DFT results

amorphous In-Ga-Zn oxide (In:Ga:Zn = 1:2:1), O atom (neighbours Ga at 1.80 Å (which has 4 O), Ga at 1.85 Å (4 O), Zn at 2.11 Å (4 O); 2.68 Å from the defect) at an O vacancy holding one H (charge -1; as H on metal; the missing O was bonded to 2 Ga and 1 Zn; nearest metals Ga at 1.4 Å, Ga at 2.1 Å, Zn at 2.6 Å, Ga at 2.9 Å and Ga at 3.1 Å) by LAK ΔSCF on r2SCAN geometries (remark: not checked against measurements; a learned potential made the glass; it may ionize in a larger cell; metals trap two of the electrons, and in HSE06 such forms are almost never as stable as charge +1; without the cell's charged background, about 0.2 eV higher per unit of positive charge) => ΔBE(O 1s) relative to the O mean in the defect-free film -0.37 eV
adsorbed HCOOH on Ir(211) with preadsorbed CH2CHCH2 at 1.8 per nm², 1.09 nm² cell by RPBE//rev-vdW-DF2 (remark: the same calculation in rev-vdW-DF2 missed its lab check on clean surfaces) => chemisorption or physisorption energy (negative if bound) -0.21 eV, coverage-induced change in adsorption energy from the clean surface (positive if weaker) 0.27 eV
amorphous gallium-zinc oxide (2:1 Ga:Zn), O atom (bonded to 2 Ga and 1 Zn; 2.55 Å from the defect) at an O vacancy (charge +2; the missing O was bonded to 3 Ga and 1 Zn; nearest metals Ga at 2.4 Å, Ga at 2.4 Å, Ga at 2.5 Å, Zn at 2.7 Å and Zn at 3.0 Å) by DFT (r2SCAN) (remark: not checked against measurements; a learned potential made the glass; includes a lasting rearrangement of the glass; without the cell's charged background, about 0.2 eV higher per unit of positive charge; with the core hole its sign may differ) => initial-state O 1s core-level binding energy shift relative to the O average in the defect-free film 0.65 eV, initial-state oxygen 1s core-electron binding energy minus that of the same atom without the defect 0.74 eV
wurtzite AlN, zirconium-on-aluminum substitution (Zr_Al), charge -1, spin 1, about C3v symmetry, nucleus: N with 4 Al at 1.92 to 1.93 Å and 1 Zr at 2.66 Å, 2.66 Å from the atom with the most spin by hybrid DFT (HSE06) => ¹⁴N isotropic hyperfine coupling constant -1.21 MHz, nitrogen-14 anisotropic hyperfine parameter (A∥ − a)/2 -0.74 MHz, ¹⁴N nuclear quadrupole coupling constant 0.81 MHz, asymmetry parameter of the electric-field-gradient (EFG) tensor 0.00, spin density integrated over the atom's Voronoi cell 0.065 electrons, atomic s spin population ρs (PAW sphere) -0.001 electrons
Te at the Cu/β-Si3N4 coincidence phase boundary, (111) plane of Cu against (0001) plane of β-Si3N4, one solute atom per 0.50 nm², matched at 9:1 surface cells, rotated by 0°, Si3N4 strained by -0.3% and -0.3% by DFT (r2SCAN) (remark: not checked against measurements; an idealized interface, with no sites tried inside the Si3N4; the conductor would break within itself first; the fracture surfaces are metastable; holds only for this coverage, as the guest rebuilds the face; includes a transfer of charge that parted faces wouldn't have) => surface segregation energy E_seg^surf relative to substitution in bulk Cu, solute on the Si3N4 fracture surface (negative if bound) -2.06 eV
monoclinic ZrO2, rhodium-on-zirconium substitution (Rh_Zr), charge 0, spin 1/2, about C1 symmetry, nucleus: Zr with 7 O at 2.07 to 2.27 Å, 3.61 Å from the atom with the most spin by DD-PBE0 on HSE06 geometries (remark: hardly checked against measurements for such a metal; the isotropic part lacks core polarization) => b(⁹¹Zr) (axial hf coupling, A∥ = a + 2b) -1.07 MHz
rock salt AlN with Fe on 4.17% of the cation sites, stress-free, one quasi-random Al46Fe2N48 cell by r2SCAN+rVV10 => effective coordination number around Al 6.0, mean bond length at Al sites 2.020 Å, effective coordination number around Fe 6.0, mean bond length at Fe sites 2.076 Å, effective coordination number around N 6.0, mean bond length at N sites 2.022 Å
the reaction Ru(Me-amd)2(CO)2* + O* → Ru(Me-amd)2(CO)* + CO2* on Ru(0001) precovered with 7.5 O per nm², 1.59 nm² cell, Me-amd: N,N'-dimethylacetamidinate by harmonic transition-state theory on r2SCAN+rVV10//rev-vdW-DF2 (remark: the same calculation in rev-vdW-DF2 missed its lab check on clean surfaces' barriers; the barrier may be far too high, as the path may not begin at the reactant's lowest pose; the barrier may be too low, as DFT didn't follow the whole path; DFT didn't follow the whole path; may be too fast, as any rise to the separated fragments isn't counted) => lg(kf/s⁻¹) at 200 °C, site-normalised, unit coverages -6.8, lg(kf/s⁻¹) at 300 °C, site-normalised, unit coverages -3.3, lg(kf/s⁻¹) at 400 °C, site-normalised, unit coverages -0.8
bare W(110), C atom (bonded to 2 H and 2 C; C-C 1.51 to 1.52 Å) of intact adsorbed BuNH2, coverage 0.88 per nm² by RPBE ΔSCF on r2SCAN+rVV10 geometries (remark: not checked against measurements) => core-level C 1s binding-energy shift (relative to C bonded to 2 H and 2 C in gaseous BuNH2, 1.52 and 1.53 Å from its heavy neighbours, after adding the adsorbate-free surface's work function) -0.76 eV
gaseous Re(CH3O)Cl4 by r2SCAN-D4//ωB97X-D3(BJ) (remark: the singlet is spin-contaminated, so the true gap may be twice this; strong spin-orbit coupling is left out) => singlet–triplet gap (ES − ET) 33.3 kJ/mol
V_O–2H complex near the o-Hf0.5Zr0.5O2(100)/a-SiO2 interface, 1.9 Å into the amorphous SiO2 from interface 1 by TASK (remark: one site in one model; the passivant doesn't stay bonded at the defect; the defect moves or rebonds away from this site; the same calculation in HSE06 missed its lab check) => ε(+4/+2) above the valence band of orthorhombic-phase Hf0.5Zr0.5O2 1.57 eV
α-quartz SiO2, complex of a hafnium-on-silicon substitution and a nitrogen-on-oxygen substitution (Hf_Si–N_O), charge +1, spin 1, about C1 symmetry, nucleus: Si with 3 O at 1.59 to 1.60 Å and 1 N at 1.81 Å, 1.81 Å from the atom with the most spin by r2SCAN on HSE06 geometries => spin density integrated over the atom's Voronoi cell 0.003 electrons